{"compound": "tetragonal Nb₂MgCaP₄", "space_group": "P4/mmm", "method": "WC", "remark": "doubtful: it includes the strain energy of another functional's geometry", "E_form [eV atom⁻¹]": -0.65}